clean Si(001)-2×1, band of the symmetric Si-H stretch of SiH2 bonded to Si (one mode per cell) at the reacting site after the step Si2H6(g) → Si2H5* + H* (at the two atoms of one dimer (bare Si and bare Si)), 2.4 nm² cell by r2SCAN+rVV10 (remark: not checked against measurements; the product may have lower forms) => absolute IR intensity A per cell (E-field perpendicular to the surface) 4.6 km/mol
α-cristobalite SiO2(101) surface with 4.9 single silanol groups per nm², band of the antisymmetric deformation of CH3 bonded to Ga (4 modes per cell) at the reacting site after the step O-SiMe3* + GaMe3 → O-GaMe2* + SiMe4 (earlier: SiMe3(NMe2) binds at O-H and loses NMe2 as HNMe2), computational cell 1.6 nm² in area by rev-vdW-DF2 (remark: not checked against measurements; the product may have lower forms) => absolute IR intensity A per cell (E-field perpendicular to the surface) 4.0 km/mol
NH2/NH-terminated β-Si3N4(0001) (6.0 NH2 nm⁻², 6.0 NH nm⁻²), band of the Si-N stretch of NH2 bonded to Si (mixed with the motion of the slab's own bonds; 9 modes per cell), computational cell 1.5 nm² in area by r2SCAN+rVV10 (remark: not checked against measurements) => absolute IR intensity A per cell (E-field perpendicular to the surface) 200 km/mol
InGaZnO4 (amorphous, surface OH: 6.9 nm⁻²), band of the Si-H stretch of SiH3 bonded to O (the 3rd highest in wavenumber of 3 such; one mode per cell) at the reacting site before the step O-H* + O-SiH3* → (O)2SiH2* + H2 (earlier: SiH3(NiPr2) binds at O-H and loses NiPr2 as HNiPr2), computational cell 1.2 nm² in area by DFT-PBEsol (remark: not checked against measurements; one small patch, and a learned potential made the glass; rough, from few k-points) => sum of the two in-plane components of the infrared intensity per cell 480 km/mol
half a monolayer of O in threefold-hollow sites on Mo(110), 2×1, band of the Mo-O stretch of OH bonded to three Mo (one mode per cell) at the reacting site after the step H2O → OH* + H* (H2O dissociates at a bond to H), computational cell 1.1 nm² in area by rev-vdW-DF2 (remark: not checked against measurements; the product may have lower forms) => absolute IR intensity A per cell (E-field perpendicular to the surface) 1.2 km/mol
clean (0001) surface of ruthenium, band of the in-plane vibration of H bonded to three Ru (the lower in wavenumber of 2 such; 3 modes per cell) at the reacting site before the step SiH2* → SiH* + H* (earlier: SiH4 dissociates at its bond to H, then the fragment gives H to the face), computational cell 1.0 nm² in area by DFT-PBEsol (remark: not checked against measurements; one H had left the Si atom beforehand, which the equation doesn't show) => absolute IR intensity A per cell (E-field perpendicular to the surface) 0.0 km/mol